Formula  System  Functional  Remark  Result
amorphous In-Zn oxide (In:Zn = 1:2)  O atom (neighbours Zn at 1.90 Å (which has 4 O), Zn at 1.98 Å (3 O), Zn at 2.01 Å (4 O), In at 2.36 Å (6 O); 3.77 Å from the defect) at an O vacancy holding one H (charge 0; as H on metal; the missing O was bonded to 1 In and 3 Zn; nearest metals Zn at 2.0 Å, Zn at 2.2 Å, Zn at 2.3 Å, In at 2.4 Å and Zn at 2.7 Å)  LAK on r²SCAN geometries  a learned potential made the glass; it may ionize in a larger cell; this form is never the stable one in HSE06  net s spin on the atom (in its PAW sphere) 0.006 electrons; net p spin on the atom (in its PAW sphere) 0.067 electrons
p(2×2)-reconstructed Si(100) (initially bare, buckled dimers) after an uptake of 10.2 Cl atoms nm⁻²  one impact of a neutral 25 eV Ar atom, incident along the normal, aimed at a point 0.1 Å from the highest atom, which is Cl, on a line that passes 0.10 Å from Cl 1.0 Å above the top and 1.68 Å from Si at the top, slab at 0 K, at the moment of the greatest force on the projectile  PBEsol on r²SCAN geometries  not checked against measurements; one trajectory, not a mean  potential energy (relative to the slab at rest and the projectile far away) 11.79 eV
β-SiC  Al$_{\mathrm{C}}$ defect, defect charge +3, 2S = 2, off-center Al (vacancy-interstitial-like geometry), phonon-carrier scattering not included  r²SCAN + T-matrix and Boltzmann transport  this method missed its lab check on dopants that give free carriers; the defect's scattering is probably a little low; leaves out scattering by the defect's spin or reorientation; may not be converged in the phonon mesh; rough, as it's largely extrapolated to long waves  lattice thermal conductivity at 300 K (1e21 defects/cm³) 65.2 W/(m K)
the gas-phase ion-pair formation e⁻ + SiF(OH)2 → Si(OH)2⁺ + F⁻ + e⁻  -  ωB97M-V//ωB97X-D3(BJ)  not checked against measurements  thermochemical threshold energy at 0 K 10.15 eV
the gas-phase reaction SeH2 + H2O → SeH(OH) + H2  -  r²SCAN-D4//PBE0-D3(BJ)  not checked against measurements; the barrier from the reactants' complex may be much higher  activation enthalpy at 298 K (one step, from separated reactants) 344.6 kJ/mol
gaseous GeCl3(NSi2H6)  name: trichloro(disilylamino)germane  ωB97X-D3(BJ)  -  Ge-Cl distance (center to ligand) 2.120 Å; Ge-N distance 1.793 Å; smallest Cl-Ge-Cl angle 107 degrees; largest Cl-Ge-Cl angle 109 degrees; smallest Cl-Ge-N angle 108 degrees; largest Cl-Ge-N angle 112 degrees
an isolated pair of neutral Ne and Cs atoms  lowest electronic state found, classical scattering by the repulsive part of the potential, by centre-of-mass energy  scalar-relativistic Hartree-Fock  not checked against measurements  momentum-transfer cross section (at 100 eV) 3.66 Å²; momentum-transfer cross section (at 300 eV) 2.18 Å²; momentum-transfer cross section (at 1000 eV) 1.08 Å²
Ni  nitrogen hopping between interstitial positions, path: the lowest for long-range travel  RPBE  this method missed its lab check  migration volume (positive if pressure raises the barrier) 2.1 Å³; slope of the migration barrier with tensile biaxial strain in the (111) plane (minimum over orientations) -150 meV/%; slope of the migration barrier with tensile biaxial strain in the (111) plane (maximum over orientations) 5 meV/%; slope of the migration barrier with tensile strain under uniaxial stress along [100] -7 meV/%
HfO$_2$  struck O lattice atom, monoclinic baddeleyite structure, axes a < b < c, β = 99°, bonded to 4 Hf, 192-atom cell at 0 K, kicked along [1 0.07 0.37], 61° from pointing at a bonded neighbour, on a line that passes 0.9 Å from the O atom 2.8 Å ahead  r²SCAN molecular dynamics  this method missed its lab check in oxides  threshold displacement energy (for any lasting damage) 26.0 eV; threshold displacement energy (for a Frenkel pair, not necessarily of the struck atom) 26.0 eV
a-SiO$_2$ functionalized with OH at 4.1 groups/nm²  C atom (in a molecule with no bond to the surface; bonded to 3 H and C; 0.5 Å below the adsorbate-free surface's top heavy atom) of intact adsorbed GaEt3, surface coverage 0.69 nm⁻²  r²SCAN ΔSCF on r²SCAN+rVV10 geometries  not checked against measurements; one small patch, and a learned potential made the glass; the surface is metastable, as it has a lower form  core-level C 1s binding-energy shift (relative to C bonded to 3 H and C in gaseous GaEt3) -0.44 eV; initial-state part of the C 1s shift (relative to C bonded to 3 H and C in gaseous GaEt3) 0.46 eV; final-state (screening) part of the C 1s shift (relative to C bonded to 3 H and C in gaseous GaEt3) -0.90 eV
isolated Tc⁰–Ru⁰ atom pair  unrestricted formalism, lowest electronic state obtained  scalar-relativistic MP2  less sure, as one determinant describes the pair poorly; unlike r2SCAN's  net number of unpaired spins (2 Å apart) 1
one adsorbed Mn atom on the bare (100) surface of TiN  unreacted adsorbed state  RPBE  the same calculation in r2SCAN+rVV10 missed its lab check  binding energy against the free atom (positive if bound) 1.02 eV